DFT results

Compound; System; Theory; Remark; ΔBE (Si 2p, same atom, with defect minus without) [eV]
nitrogen-containing SiO2 on the (001) surface of silicon; "Si atom (bonded to 3 O at 1.60 to 1.63 Å and 1 S at 2.10 Å; bonded to the added S; 2.2 Å into the amorphous SiO2 from the interface) at an N dangling bond (backed by two Si) with S in place of the N (charge 0; 2.1 Å into the amorphous SiO2 from the interface) in a stack"; r2SCAN ΔSCF on HSE06 geometries; "atoms' shifts narrowly missed their lab check; one small model of the interface; the frozen core made Si's shifts 12% too large in test molecules"; 0.06